Within DFT (r2SCAN), N_{O} in cubic CdO2 (on 1 of 16 sublattice sites) is found to have a unit-cell edge length a of 5.333 angstrom, an average distance from the dopant atom to the nearest neighboring atom of 1.392 angstrom and a ΔV/V (per-atom volumes) of 0.084 %.
Within DFT (r2SCAN), CaNiAgGe (#129) is found to have a unit-cell edge length a of 3.967 angstrom, a c-axis lattice parameter of 10.03 angstrom, a density of 5.879 g cm⁻³, an average nearest-neighbor distance ⟨d_NN⟩ of 2.636 angstrom and a minimum interatomic distance of 2.340 angstrom.